ZnGaCN₃ (Cc) was studied in r2SCAN+rVV10, where its density equals 5.05 g/cm³, its energy above competing phases equals 58 meV/atom and its cohesive energy equals 4.76 eV/atom. Within r2SCAN+rVV10, CuCoSe₂ (P6₃mc) is found to have a density of 6.85 g/cm³, a cohesive energy of 3.80 eV/atom and a states at Fermi level of 0.187 per eV per atom. Sc2B (P-3m1) was studied in r2SCAN, where its density equals 2.60 g/cm³, its cohesive energy equals 4.81 eV/atom and its states at Fermi level equals 0.683 per eV per atom. Within r2SCAN, Ba3SnO5 (Pnma) (no spin) is found to have a density of 6.04 g/cm³ and a cohesive energy of 5.17 eV/atom.